DFT results

With DFT (r2SCAN), we obtain for tantalum-site yttrium (YTa) in L12 Co3Ta (Pm-3m, no. 221) (substituted fraction x = 1/8) a DOS near EF (about ±0.4 eV) of 0.897 states/eV per atom. Calculations on a neutral vacancy on the calcium sublattice (VCa) in CaINSr (P63mc, no. 186) (32-site supercell) with DFT (PBEsol) yield a calculated widest gap in the density of states around EF of 1.942 eV and a calculated energy gap between occupied and unoccupied states of 0.000 eV. With hybrid DFT (HSE06), we obtain for N3RuTa2 (P-62m, no. 189) a DOS near EF (about ±0.2 eV) of 0.259 states/eV per atom. With PBEsol+SOC, we obtain for Bi substituting for Mg (6-fold site) in Mg2TiO4 (P4122) (1 in 8) a M_tot per cell of 0.998 μB, a maximum spin magnetic moment on a single atom of 0.594 μB and a magnitude of the largest atomic orbital magnetic moment of 0.034 μB.